First-principles data

crystal, symmetry, system, theory, remark, result
potassium-intercalated graphite (KC8), -, "r2SCAN structure, axes a < b < c", HSE06 + Boltzmann transport with a constant relaxation time, the same calculation in r2SCAN missed its lab check on Hall coefficients for a constant mean free path; a component's sign depends on the scattering that is assumed; so anisotropic that a polycrystal's value can lie far from the mean, "ordinary Hall coefficient for B ∥ a and ω_cτ ≪ 1 at 295 K (R_H < 0 for electrons) -7.49 ×10⁻¹⁰ m³/C; weak-field ordinary Hall coefficient at 295 K with the magnetic field along the b axis 2.00 ×10⁻¹⁰ m³/C; initial slope dρ_H/dB of the ordinary Hall resistivity at 295 K for B ∥ c (negative if electron-like) 1.80 ×10⁻¹⁰ m³/C; orientation-averaged normal Hall coefficient at 295 K (low field, negative for n-type conduction) -1.23 ×10⁻¹⁰ m³/C"
the gas-phase reaction InH2(OH) → InH + H2O, -, -, transition-state theory on r²SCAN-D4//PBE0-D3(BJ), not checked against measurements, log10 of the high-pressure-limit rate constant in s⁻¹ at 200 °C -5.5; log10 of the high-pressure-limit rate constant in s⁻¹ at 300 °C -2.1; log10 of the high-pressure-limit rate constant in s⁻¹ at 400 °C 0.2
gas-phase reaction TiEt4 + H2S → TiEt3(SH) + C2H6, -, -, ωB97M(2)//PBE0-D3(BJ), not checked against measurements, ΔH(298 K) of reaction -148.0 kJ mol⁻¹
H adatom on freestanding monolayer buckled arsenene, -, -, HSE, "such sites, shapes and spins missed their lab check", total magnetic moment (spin only) in charge state +1 0.0 Bohr magnetons; nearest-neighbor distance of the H atom (to As) in the +1 charge state 1.51 Å; H atom height h relative to the outer atomic plane of the sheet at charge +1 0.96 Å; net Bader charge of H in the +1 charge state -0.17 e; total magnetic moment (spin only) in charge state 0 1 Bohr magnetons; nearest-neighbor distance of the H atom (to As) in the 0 charge state 1.54 Å
amorphous In2O3, -, "O atom (bonded to 4 In; 3.23 Å from the defect) at an O vacancy (charge +2; the missing O was bonded to 4 In; nearest metals In at 2.3 Å, In at 2.5 Å, In at 2.5 Å, In at 2.6 Å and In at 3.1 Å)", HSE06 on r²SCAN geometries, such values missed their lab check; a learned potential made the glass, C_Q (e²qQ/h) of ¹⁷O 2.37 MHz
the aqueous cleavage of the Ti-O bond of Ti(OH)3-OTi(OH)3 (a cluster model of TiO2) by NH3, -, "3 further explicit waters, etchant at 1 mol/L, a path on which the metal first binds the new group", ωB97M-V/SMD//B3LYP-D4, "this method missed its lab check; includes the metal's uptake of water; the metal may hold too few waters; forms with a further bridge, which can be much lower, were left out", "reactant complex (RC) electronic energy relative to infinitely separated reactants -94.3 kJ mol⁻¹; electronic energy of TS1 (Ti–N bond formation) relative to the isolated reactants -50.9 kJ mol⁻¹; electronic energy of the 1st intermediate (target bond intact, non-water ligand added to the metal) minus the sum of the electronic energies of the isolated reactants -94.9 kJ mol⁻¹; second-step (H transfer) transition-state electronic energy relative to the reactants at infinite separation -44.3 kJ mol⁻¹; electronic energy change from separated reactants to the second intermediate, in which the metal has gained a ligand other than water and the bond is still intact -60.8 kJ mol⁻¹; relative electronic energy of TS3 (Ti-O scission, separated reactants set to zero) -37.9 kJ mol⁻¹"
ZB indium monoarsenide, -, "Mg incorporated on the In sublattice (Mg_In), charge -1, no free-carrier scattering, 1e20 defects/cm³, 300 K, relaxation-time approximation", r²SCAN + T-matrix and Boltzmann transport, this method missed its lab check on dopants that give free carriers; the defect's scattering is probably a little low; the change in the bonds probably reaches beyond the atoms calculated; the host's gap nearly or wholly closes in this functional, cut-off frequency below which phonon modes account for 50% of the lattice heat conduction 0.98 THz; phonon mean free path (MFP) at which cumulative κ reaches 50% of the total 370 nm
reaction Ni(tmeda)Cl2* → Ni(CH3N(CH3)CH2CHN(CH3)CH3)Cl2* + H* on Al/Ni-terminated NiAl(110) precovered with 12.2 Al per nm², -, "1.64 nm² cell, tmeda: tetramethylethylenediamine", RPBE//rev-vdW-DF2, "an adsorbed state may be short-lived; it may split as it lands; the surface itself rearranges; only an estimate, as no saddle converged; may be bound too weakly, as this method favours another spin", E_a from the adsorbed reactant 1.16 eV
Si2N2O, Cmc21, "vacancy of O next to a vacancy of O, charge -1, spin 1/2, about Cs symmetry, nucleus: N with 3 Si at 1.72 to 1.76 Å, 1.76 Å from the atom with the most spin, mean of 2 alike", r²SCAN on HSE06 geometries, in a test radical the isotropic part was over 25% off the all-electron value, ¹⁴N isotropic hyperfine coupling constant 15.2 MHz; axial part b of the ¹⁴N hyperfine interaction (A∥ = a_iso + 2b) 0.89 MHz
cobalt monosilicide, No. 198, Pt incorporated on the Co sublattice (Pt_Co), LAK + defect scattering theory, "not checked against measurements; only the initial slope, as a whole at.% may add far less; may not be converged with the cell's size", Δρ_0/c in the dilute limit 51.9 μΩ cm per at.%
the gas-phase reaction Zn(nBu)Cl → ZnCl + nBu, -, -, a collision-limit estimate on ωB97M(2)//PBE0-D3(BJ), not checked against measurements, upper limit of log10 k∞ (k∞ in s⁻¹) at 200 °C -14.4; upper limit of log10 k∞ (k∞ in s⁻¹) at 300 °C -8.6; upper limit of log10 k∞ (k∞ in s⁻¹) at 400 °C -4.5
"NMe3 adsorbed on fluorinated α-Al2O3(0001), with 15.3 bridging F per nm²", -, "coverage 0.73 per nm², intact", r²SCAN+rVV10, -, energy cost of deforming the surface to its adsorbed geometry 0.07 eV; energy cost of distorting the adsorbate from its free geometry to its adsorbed geometry 0.00 eV; adsorbate-surface interaction energy relative to the deformed fragments -0.52 eV; dispersion component of the adsorption energy from the nonlocal correlation functional -0.28 eV
Na-Al co-doped wurtzite ZnO with 8.33% Na and 8.33% Al on the cation sites, -, "stress-free, one quasi-random Zn40Na4Al4O48 cell, single domain", GGA-PBEsol, the same calculation in r2SCAN+rVV10 missed its lab check, "d33 13.5 pm/V; d31 -6.3 pm/V; d15 -12.8 pm/V; effective d33,f of a film clamped by its substrate, along c 6.83 pm/V"
amorphous Ga2O3, -, "Ga atom (bonded to 5 O; to 4 O without the defect; 3.61 Å from the defect) at interstitial H (charge -1; as a hydroxyl; nearest metals Ga at 2.4 Å, Ga at 2.4 Å, Ga at 2.8 Å, Ga at 3.0 Å and Ga at 3.3 Å)", r²SCAN, "such values missed their lab check; a learned potential made the glass; metals trap two of the electrons, and in HSE06 such forms are almost never as stable as charge +1; includes a lasting rearrangement of the glass", ⁷¹Ga quadrupole coupling C_Q (eQV_zz/h) 12.5 MHz; asymmetry parameter of the nuclear quadrupole interaction 0.58
"Y-doped, O-deficient tetragonal HfO2 (P42/nmc) with Y on 12.5% of cation sites and compensating vacancies on 3.12% of O sites", -, "stress-free, one quasi-random Hf28Y4O62 cell", DFT-LDA, "not checked against measurements; the tetragonal cell is distorted, and is tetragonal only on average", theoretical band gap (counting any defect levels) 4.3 eV
c-BAs, -, "Cu on B's site, charge -2, no free-carrier scattering, 1e20 defects/cm³", HSE06 (partly with r²SCAN force constants) + T-matrix and Boltzmann transport, the same calculation in r2SCAN missed its lab check on dopants that give free carriers, phonon thermal conductivity at 300 K with the defect's mass mismatch but unchanged force constants 294 W/m·K; lattice thermal conductivity at 300 K with defect scattering from force-constant changes only 193 W/m·K
"RhF4* dissociation to RhF3* + F* on Si-terminated RhSi(011), a MnP-type structure indexed with b < a < c", -, -, harmonic transition-state theory on r²SCAN+rVV10//rev-vdW-DF2, the same calculation in rev-vdW-DF2 missed its lab check on barriers; the saddle is mainly another motion than the bond's breaking; further bonds break past the saddle, "log10(k_f/s⁻¹) at 200 °C 11.2; log10(k_f/s⁻¹) at 300 °C 11.4; log10(k_f/s⁻¹) at 400 °C 11.5; 300 °C reverse rate constant per site at unit coverages, log10(k/s⁻¹) 2.0"
Cu2O(100) with 5.6 bridging OH/nm² (model of native copper oxide), -, "reaction O-H* + MoCl5 → O-MoCl4* + HCl at a full inhibitor layer of (dimethylamino)trimethylsilane (bound by SiMe3(NMe2) + H* → SiC3H9* + C2H7N; 2.8 per nm²), 1.43 nm² cell, gas at 10 Pa", transition-state theory on r²SCAN+rVV10, not checked against measurements; an unconfirmed saddle; with estimated vibrations, log10 of the reactive sticking probability at 400 °C -11.6
amorphous In-Ga-Zn oxide (In:Ga:Zn = 5:1:6), -, "Zn atom (bonded to 4 O at 1.95 to 2.06 Å), defect-free, quenched sample 4", HSE06 on r²SCAN geometries, such values missed their lab check; a learned potential made the glass, ⁶⁷Zn quadrupolar coupling constant C_Q -20.9 MHz
gaseous MoOI2⁺, -, cation of: diiodooxomolybdenum, ωB97M-V//ωB97X-D3(BJ), -, multiplicity of the electronic ground state 2
(100) silicon with a 2×1 dimer reconstruction and every dimer atom singly H-terminated, -, "etch step (*Si)2(*SiH)SiBr + H2O(g) → (*Si)2SiBr(OH) + *SiH2 (H2O breaking the Si-Si dimer bond), 1.18 nm² cell", HSE06-D3(BJ)//r²SCAN+rVV10, "its k-points omit Γ, so the gap may be too wide", "theoretical gap between the highest occupied and lowest unoccupied levels of the thin slab before reaction, including surface states 2.10 eV; highest occupied orbital energy of the initial slab on the absolute vacuum scale -5.72 eV; pre-reaction lowest unoccupied energy level of the slab with respect to vacuum -3.61 eV; theoretical E_g of the thin slab at the TS, surface states included 2.13 eV; theoretical gap between the highest occupied and lowest unoccupied levels of the thin slab with adsorbed products, including surface states 2.15 eV"
gas-phase dissociative electron attachment e⁻ + SiCpMe2 → SiCpMe⁻ (rearranged) + CH3, -, -, r²SCAN-D4//ωB97X-D3(BJ), not checked against measurements, thermodynamic energy threshold E_thr at 0 K 1.68 eV
hafnon (hafnium(IV) silicate), -, "Hf vacancy defect (Vac_Hf), charge +1, spin 1/2, about C1 symmetry, nucleus: Si with 4 O at 1.60 to 1.70 Å, 1.7 Å from the atom with the most spin", DD-PBE0 on HSE06 geometries, the state is in doubt, Voronoi spin population of the atom -0.005 electrons
N on O's site in amorphous InGaZnO4 of low density (5.53 g/cm³), -, "at an O site originally bonded to Zn at 1.82 Å, Ga at 1.90 Å, In at 2.21 Å, In at 2.49 Å", HISS, "a learned potential made the glass; not checked against measurements, and a related check on crystals missed; one site in one model", charge-state transition level (+/−) under the CBM 2.07 eV; charge-state transition level (+/−) referenced to the VBM 1.23 eV
w-AlN:B with B at 8.33% of cation sites, -, "(0001) film at +2% biaxial strain, one quasi-random Al44B4N48 cell", r²SCAN+rVV10, -, average Bader charge per Al atom 2.50 e; average Bader charge per B atom 2.17 e; average Bader charge per N atom -2.47 e
Os2Al3, No. 139, Os self-interstitial (Os_i), GGA-PBEsol, the same calculation in r2SCAN missed its lab check on diffusion in compounds; its lowest form is Os on Al's site plus Al interstitial; a lower path may exist; uses lower magnetic states in which it wasn't relaxed, "E_m (∥ c) from the lowest metastable minimum on the path 0.55 eV; E_TS for migration along [001], with the unreconstructed defect as the energy zero 0.69 eV"
Cu2SnTe3, No. 44, "r2SCAN structure, axes a < c < b", LAK, "without dispersion, so weakly bound layers or chains may lie too far apart; its Fermi surface is small, so slight doping could change this greatly; it has a gap, or nearly one, in some functional, so may be no metal", G/A (ballistic) across (001) 0.0159 ×10¹⁵ S/m²; G/A (ballistic) across (100) 0.0201 ×10¹⁵ S/m²; G/A (ballistic) across (010) 0.0114 ×10¹⁵ S/m²; G/A (ballistic) across (110) 0.0195 ×10¹⁵ S/m²; G/A (ballistic) across (101) 0.0196 ×10¹⁵ S/m²; G/A (ballistic) across (011) 0.0157 ×10¹⁵ S/m²
free-standing (112) slab of tetragonal (P42/nmc) Hf0.5Zr0.5O2 with 8 cation layers, -, "indexed on a 3.6 × 3.6 × 5.2 Å cell, Hf and Zr in alternate planes, with 3 HF taken up on each face per 37 Å² cell", r²SCAN+rVV10, not checked against measurements; it may have no barrier to the lower form; sensitive to the arrangement of H; only metastable; the k-mesh can miss a band edge, bulk-referenced electron affinity (average of the two surfaces) 3.04 eV
interstitial F in amorphous In-Ga oxide (In:Ga = 2:1), -, "mean over 3 sites with 1 In + 1 Ga around the defect's anion, Fermi level at the conduction band minimum, against ½F2", HSE, a learned potential made the glass; not checked against measurements, ΔE_f (charge -1) -2.67 eV
zinc-blende indium monophosphide, No. 216, "Zr incorporated on the In sublattice (Zr_In), with the pure elements as reservoirs", HSE, a hybrid suits this metal reservoir poorly; not checked against measurements, defect formation energy with E_F halfway between the VBM and CBM -0.65 eV; stable charge state q at midgap E_F 1 e; formation energy at the VBM for charge state +1 -1.35 eV; formation energy at the VBM for charge state 0 0.01 eV
β2(2×4) reconstruction of otherwise bare GaAs(001), -, "reaction H2(g) + Cl* → H* + HCl(g) (exchange with a surface group; the molecule's H atom bonds to the surface group's Cl atom, and the rest of the molecule stays on the surface) at a surface Ga atom at the trench's edge, a neighbouring As bears H, 2.55 nm² cell", r²SCAN+rVV10, -, "d(H–Cl) at the TS (bond formed) 1.95 Å; TS bond length of the H–H bond that is cleaved 0.82 Å; R(Ga-Cl) in the transition-state geometry, bond broken 3.35 Å; lower bound on the imaginary mode frequency at the first-order saddle point 149 cm^-1"
the gas-phase dissociative electron attachment e⁻ + (SiH2O)3 → H5O3Si3⁻ (SMILES O1[SiH]O[SiH2]O[SiH2]1) + H, -, parent molecule: cyclotrisiloxane, B2GP-PLYP-D3(BJ)//ωB97X-D3(BJ), not checked against measurements, thermodynamic energy threshold E_thr at 0 K 2.36 eV